compound, case, theory, remark, areal density of contacts from the film's Sc to the electrode's O [per nm²], shortest length of contacts from the film's Sc to the electrode's O [Å], mean length of contacts from the film's Sc to the electrode's O [Å], areal density of contacts from the film's Al to the electrode's Ru [per nm²], shortest length of contacts from the film's Al to the electrode's Ru [Å], mean length of contacts from the film's Al to the electrode's Ru [Å]
SrRuO3(001)/wz-Al0.67Sc0.33N(0001)/SrRuO3(001) heterostructure in short circuit with RuO2 electrode termination at both interfaces, "8 cation planes thick, ordered alloy with zigzag chains of the rarer cation, cubic perovskite SrRuO3 strained to fit the film, single domain, at the interface that the polarization points toward", r2SCAN+rVV10, not checked against measurements; the electrode is strained by up to 6.2%; an electrode reconstructed; an interface reacted, 6.0, 2.00, 2.03, 10.9, 2.44, 2.74